PBE+D3(BJ) gives trigonal WSnS3Se (P3m1) (+2% biaxial strain parallel to (0001)) a theoretical band gap of 0.00 eV.